Calculated properties

formula	symmetry	system	method	remark	result
rubidium tungstate	C2/m, #12	(001) facet, terminated by 2 O over W, from the bulk band edges	r2SCAN	-	ionization potential 7.2 eV
SnAlZn₂Rh₄	P4/mmm, #123	(101) facet, terminated by a half layer of Rh over AlSn, 2 Rh and 2 Zn	r2SCAN	-	work function 4.6 eV
pabstite (SnBaSi₃O₉)	-	Al atom occupying a Si lattice site	r2SCAN with HSE06 band edges	further charges may be stable	unpaired electrons (charge 0) 1; unpaired electrons (charge -1) 0.00
6-MnP4	P-1	(010) surface, ending in half a plane of P over P	r2SCAN	-	outer atoms move out from slab middle (P) -0.28 Å
AlAgGe₂O₆	C2/c, #15	O self-interstitial	HSE06	further charges may be stable	transition level above valence band (0/-1) 0.56 eV; transition level below conduction band (0/-1) 2.68 eV; transition level above valence band (-1/-2) 1.44 eV; transition level below conduction band (-1/-2) 1.80 eV
sinoite (disilicon dinitride oxide)	-	B-P pair (B(Si)–P(Si))	PBE0	some electrons of B_Si–P_Si(-4) may be the host's own; B_Si–P_Si(-4) may not be converged; the host may rearrange around B_Si–P_Si(-4)	transition level above valence band (-2/-4) 6.92 eV
Ni4Ge3Si	P21/m	dilute B solute on Si's site	r2SCAN	with a chemical potential of -0.53 eV for the replaced atom	heat of solution from its element 0.98 eV
diamond cubic Si	Fd-3m	H on Si's site	r2SCAN with HSE06 band edges	-	zero phonon line (electron capture at charge +1) 0.75 eV; relaxation energy (electron capture at charge +1) 0.18 eV; mean phonon energy (electron capture at charge +1) 54 meV; lower bound on the Huang Rhys factor (electron capture at charge +1) 3.4; classical barrier to nonradiative capture (electron capture at charge +1) 0.44 eV; emission peak if radiative (electron capture at charge +1) 0.57 eV
Ca₄PNSe	Cmcm, #63	(110) facet, terminated by a half layer of Ca over Ca, from the bulk band edges	r2SCAN	-	ionization potential 2.1 eV
LaTmO3	Pnma	(100) surface, ending in 2 O over LaO	r2SCAN	4f levels left out	filled surface states above valence top 0.41 eV; empty surface states below conduction bottom 0.94 eV; tensile surface stress averaged over directions 0.8 N/m
SnSe₀.₂₅S₀.₇₅	Pnma, #62	substitutionally disordered alloy	HSE06	-	gaps to the conduction edge at other points (Γ) 1.45 eV; gaps to the conduction edge at other points (near k = (0, 0.49, 0.12)) 1.48 eV
WScN₃	R3c, #161	Sc vacancy	r2SCAN with HSE06 band edges	further charges may be stable	transition level above valence band (+3/-3) 1.45 eV; transition level below conduction band (+3/-3) 0.99 eV
SrRuO3	P21/m	(100) surface, ending in O over Sr, from the bulk band edges	HSE06	-	ionization potential 5.5 eV
Ga0.35In0.65TaO4	P2/c	random alloy	HSE06	-	calculated band gap with spin-orbit coupling 5.26 eV; calculated least direct gap 5.57 eV; calculated gap bowing 0.10 eV
HfSnO4	Cmmm	Al on Sn's site	DD-RSH-CAM	further charges may be stable	transition level above valence band (+1/0) 1.29 eV; transition level below conduction band (+1/0) 4.11 eV; transition level above valence band (0/-1) 1.83 eV; transition level below conduction band (0/-1) 3.58 eV
FePSe	P2₁/c, #14	(001) facet, terminated by P over Se, from the bulk band edges	HSE06	-	ionization potential 5.9 eV